hexagonal La2O3, N_O center, net magnetization 1 μB (q = +6), 0 μB (q = +5), metastable geometry for q = +5 by HSE06 hybrid DFT (remark: it has rearranged away from the named sites; one charge is never the lowest (negative U); an unsure charge correction; such values missed their lab check) => effective phonon energy at charge +6, +6/+5 configuration coordinate 31 meV, Franck–Condon relaxation energy in charge state +5 after a vertical transition from charge state +6 1.73 eV, Huang–Rhys factor in charge state +5, starting from the geometry of charge state +6 46, effective phonon energy at charge +5, +6/+5 configuration coordinate 35 meV, photoluminescence linewidth at 0 K for recombination of a conduction-band electron with the defect in charge state +6 0.60 eV